Computed values

At the DFT-r2SCAN level, a (011) slab of In(SeO₃)(OH) in P1̄ (top layer SeO (out of SeO₂), then O, O (out of SeO₂) and InO) shows an occupied surface-state level above the bulk VBM of 0.13 eV and a directionally averaged tensile surface stress of 0.3 N/m. At the DFT-r2SCAN level, the (001) surface of BaCuSi2P3 in P21/m (ending in Ba over 2 P) shows a perpendicular relaxation of the outermost barium atoms away from the slab's central plane of -0.51 Å. According to DFT-HSE06, an oxygen monovacancy (VO) in ZnMoTeO₆ in P2₁2₁2 (site 4c at 0.15 0.28 0.57) has a (2+/+) charge transition level above the VBM of 2.92 eV and a (2+/+) charge transition level below the CBM of 1.21 eV. According to CCSD(T) embedded in RPA+, diffusion of interstitial aluminum in bixbyite In₂O₃ (charge state +3) (remark: this method missed its lab check) has a migration barrier in all three dimensions of 1.64 eV. According to DFT-r2SCAN, a neutral oxygen monovacancy (VO) in PtP₂O₇ in P2₁/c (site 4e at 0.28 0.6 0.6, O-rich) has a formation energy of 3.23 eV. At the DFT-r2SCAN level, the (100) surface of YbNi4Cd in F-43m (ending in half a plane of Cd over 2 Ni) shows a directionally averaged tensile surface stress of 1.0 N/m. At the r²SCAN with HSE06 band edges level, interstitial Na in cubic Sc2O3 in Ia-3 (in the growth that favours it most) (remark: further charges may be stable) shows a formation energy with the Fermi level at midgap of 0.97 eV. According to DFT-HSE06, a (201̄) slab of Cu₂Ga₂SeS₃ in C2 (top layer Cu, then S, from the bulk band edges) has an electron affinity of 3.85 eV. According to DFT-r2SCAN, a (101̄0) slab of Ba₂Sr₃InAl₅ in P6̄m2 (top layer a half layer of Ba, then 2 Al and, on the other side, top layer a half layer of Ba, then Sr₂InAl) has a surface energy γ̄ (mean of top and bottom surfaces) of 0.72 J/m2 and an average of the principal surface stresses (mean of both faces, tension positive) of 0.4 N/m. At the r²SCAN+rVV10 level, a (101̄7) slab of LaAgTeS in R3̄m (top layer Ag, then La) shows a specific surface energy of 0.58 J/m2. According to DFT-r2SCAN, a (011̄2) slab of Ba₇CaIr₂O₁₂ in R32 (top layer O, then Ba₃Ca and, on the other side, top layer O, then O, O and 2 Ba) has a surface energy γ̄ (mean of top and bottom surfaces) of 1.08 J/m2 and an average of the principal surface stresses (mean of both faces, tension positive) of 0.4 N/m. According to DFT-HSE06, a (010) slab of LiMnPO₄ in Cmcm (top layer a half layer of O, then Li, from the bulk band edges) has an electron affinity of 2.44 eV. According to r²SCAN+rVV10, the (001) surface of C4H12CaO10 in P-1 (ending in half a plane of O over 2 H) has a perpendicular relaxation of the outermost oxygen atoms away from the slab's central plane of 0.13 Å. At the DFT-r2SCAN level, a (001) slab of MnFeAl₂ in I4/mmm (top layer a half layer of Al, then MnFe) shows a WF of 4.29 eV. At the r²SCAN with HSE06 band edges level, substitutional niobium on the titanium site (NbTi) in antiferrodistortive SrTiO₃ (remark: further charges may be stable; By its imaginary polar vibration the perfect crystal would distort at 0 K, and these numbers are for the undistorted form) shows a (+/0) charge transition level above the VBM of 3.38 eV and a (+/0) charge transition level below the CBM of 0.00 eV. According to DFT-r2SCAN, a (112̄0) slab of Pr₄NS₃Cl₃ in P6₃mc (top layer Cl (out of PrSCl), then PrS (out of PrSCl) and Pr₂NSCl) (remark: 4f levels left out) has a directionally averaged tensile surface stress of 0.2 N/m.